Simulation summary

compound; space group; case; method; result
NaBeTiCl7; P-1; no spin; r²SCAN+U; density 1.86 g cm⁻³
KPt4As2; R-3m; -; r²SCAN; "density 11.46 g cm⁻³; crystal binding energy relative to isolated atoms 4.53 eV per atom; total DOS at the Fermi energy 0.58 per eV per atom"
Li2Mn5O11; C2/m; -; r²SCAN+U; density 4.14 g cm⁻³
Ac3O3I2Cl; P21/m; non-spin-polarized; r²SCAN+rVV10; "density 7.28 g cm⁻³; crystal binding energy relative to isolated atoms 5.94 eV per atom"